[GGA-PBEsol] MgHgZnTe3 (C222): m_e* = 0.07 m0
[mBJ] 2H-CuInO2, +3% uniaxial strain along [0001], other dimensions held: m_e* = 0.56 m0
[r²SCAN] Ga1 N4 Sc2 Y1 (R-3m, no. 166): m_e* = 0.35 m0
[PBE+D3(BJ)] PbZnSSe (P3m1), -1.5% uniaxial strain along [1-100] (remark: doubtful: the gap is so narrow that the bands may be inverted): m_e* = 0.11 m0